orthorhombic Mg-Pd-Al compound MgPd8Al2 (Immm); r2SCAN; Pd-4d N(E_F) per eV per Pd atom: 0.24; Al-3p N(E_F) per eV per Al atom: 0.30
tetragonal Ba-La-In compound BaLa4In5 (P4/mmm); r2SCAN; Ba-5d N(E_F) per eV per Ba atom: 0.75; La-5d N(E_F) per eV per La atom: 0.66; La-4f N(E_F) per eV per La atom: 0.062; In-5s N(E_F) per eV per In atom: 0.040; In-5p N(E_F) per eV per In atom: 0.30
monoclinic Rh-Pd-Pt compound RhPd2Pt2 (C2/m); r2SCAN; Rh-4d N(E_F) per eV per Rh atom: 1.48; Pd-4d N(E_F) per eV per Pd atom: 0.95; Pt-5d N(E_F) per eV per Pt atom: 1.20
Rb3Y2ThS6 (C2/m); r²SCAN+rVV10; Y-4d N(E_F) per eV per Y atom: 0.95; Th-6d N(E_F) per eV per Th atom: 1.03; Th-5f N(E_F) per eV per Th atom: 0.26; S-3p N(E_F) per eV per S atom: 0.065
orthorhombic Sr-Ca-Ag compound SrCaAg2 (Pmma); r2SCAN; Sr-4d N(E_F) per eV per Sr atom: 0.83; Ca-3d N(E_F) per eV per Ca atom: 0.52; Ag-4d N(E_F) per eV per Ag atom: 0.029
tetragonal copper iron chromium sulfide CuFeCrS4 (P4122); r2SCAN; Cu-3d N(E_F) per eV per Cu atom: 0.064; Fe-3d N(E_F) per eV per Fe atom: 0.37; Cr-3d N(E_F) per eV per Cr atom: 0.053; S-3p N(E_F) per eV per S atom: 0.062
orthorhombic thulium platinum silicide TmPt2Si (Pnma); r2SCAN; Tm-5d N(E_F) per eV per Tm atom: 0.44; Pt-5d N(E_F) per eV per Pt atom: 0.16; Si-3p N(E_F) per eV per Si atom: 0.25
monoclinic zirconium aluminum sulfide Zr4Al2S (C2/m); r2SCAN; Zr-4d N(E_F) per eV per Zr atom: 0.93; Al-3p N(E_F) per eV per Al atom: 0.20; S-3p N(E_F) per eV per S atom: 0.047
TaNi4Pd (F-43m); r2SCAN; Ta-5d N(E_F) per eV per Ta atom: 0.31; Ni-3d N(E_F) per eV per Ni atom: 0.60; Pd-4d N(E_F) per eV per Pd atom: 0.13
Ag2PS5 (Cm); r²SCAN+rVV10; Ag-4d N(E_F) per eV per Ag atom: 0.28; P-3p N(E_F) per eV per P atom: 0.016; S-3p N(E_F) per eV per S atom: 0.39
TiPTe (Immm); r2SCAN; Ti-3d N(E_F) per eV per Ti atom: 0.16; P-3p N(E_F) per eV per P atom: 0.041; Te-5s N(E_F) per eV per Te atom: 0.001; Te-5p N(E_F) per eV per Te atom: 0.082
tetragonal Hf-Rh-Au compound HfRhAu (P4/nmm); r2SCAN; Hf-5d N(E_F) per eV per Hf atom: 0.63; Rh-4d N(E_F) per eV per Rh atom: 0.46; Au-5d N(E_F) per eV per Au atom: 0.036
rhombohedral Sc-Ta-Fe compound ScTa2Fe9 (R-3m); r2SCAN; Sc-3d N(E_F) per eV per Sc atom: 0.23; Ta-5d N(E_F) per eV per Ta atom: 0.70; Fe-3d N(E_F) per eV per Fe atom: 0.33
Ca2Ir4Ge3As (P-4m2); r2SCAN; Ca-3d N(E_F) per eV per Ca atom: 0.33; Ir-5d N(E_F) per eV per Ir atom: 0.41; Ge-4s N(E_F) per eV per Ge atom: 0.046; Ge-4p N(E_F) per eV per Ge atom: 0.27; As-4s N(E_F) per eV per As atom: 0.032; As-4p N(E_F) per eV per As atom: 0.46
Zr6IrAu (I4/mmm); r2SCAN; Zr-4d N(E_F) per eV per Zr atom: 0.71; Ir-5d N(E_F) per eV per Ir atom: 0.20; Au-5d N(E_F) per eV per Au atom: 0.044
monoclinic Ba-Pt-Zn compound Ba5Pt5Zn2 (C2/m); r2SCAN; Ba-5d N(E_F) per eV per Ba atom: 0.25; Pt-5d N(E_F) per eV per Pt atom: 0.084; Zn-3d N(E_F) per eV per Zn atom: 0.004